Crystal; Space group; System; Functional; Remark; Total spin-up minus spin-down population of the Ge atoms [electrons]; Total spin-up minus spin-down population of the In atoms [electrons]; Total spin-up minus spin-down population of the N atoms [electrons]
diamond-cubic Ge; Fd-3m; In at a substitutional site paired with N at a substitutional site, experimental lattice constants, -1 charge state, S = 1/2, approximate C_3v symmetry; DD-PBE0 on HSE06 geometries; "the cell is far too small for this state; sensitive to the k-mesh"; 0.93; 0.02; 0.05